We ran binary-encounter-Bethe (BEB) theory on G0W0 levels//ωB97X-D3(BJ) on gaseous P(NMe2)2 (name: bis(dimethylamido)phosphorus) (remark: not checked against measurements) and found that its 8 eV total electron ionisation (EI) cross-section is 0.353 Å², its 10 eV total electron ionisation (EI) cross-section is 1.06 Å², its 12 eV total electron ionisation (EI) cross-section is 2.08 Å², its 15 eV total electron ionisation (EI) cross-section is 4.11 Å², its 20 eV total electron ionisation (EI) cross-section is 8.71 Å² and its 30 eV total electron ionisation (EI) cross-section is 15.3 Å². When gaseous SrH (name: strontium monohydride) is calculated with binary-encounter-Bethe (BEB) theory on G0W0 levels//ωB97X-D3(BJ) (remark: not checked against measurements), the 8 eV total electron ionisation (EI) cross-section is 1.83 Å², the 10 eV total electron ionisation (EI) cross-section is 3.55 Å², the 12 eV total electron ionisation (EI) cross-section is 4.90 Å², the 15 eV total electron ionisation (EI) cross-section is 6.22 Å², the 20 eV total electron ionisation (EI) cross-section is 7.30 Å² and the 30 eV total electron ionisation (EI) cross-section is 7.74 Å². We ran binary-encounter-Bethe (BEB) theory on Hartree-Fock orbitals with an ωB97M-V threshold on gaseous Ni(CO)2(CNMe) (name: dicarbonyl(methyl isocyanide)nickel) (remark: not checked against measurements; its ionization threshold is unsure) and found that its 8 eV total electron ionisation (EI) cross-section is 0.0685 Å², its 10 eV total electron ionisation (EI) cross-section is 0.360 Å² and its 12 eV total electron ionisation (EI) cross-section is 0.718 Å². We ran binary-encounter-Bethe (BEB) theory on G0W0 levels//ωB97X-D3(BJ) on gaseous V(OH) (name: hydroxovanadium) (remark: not checked against measurements) and found that its 8 eV total electron ionisation (EI) cross-section is 0.198 Å², its 10 eV total electron ionisation (EI) cross-section is 0.788 Å², its 12 eV total electron ionisation (EI) cross-section is 1.41 Å², its 15 eV total electron ionisation (EI) cross-section is 2.44 Å², its 20 eV total electron ionisation (EI) cross-section is 3.86 Å² and its 30 eV total electron ionisation (EI) cross-section is 5.54 Å².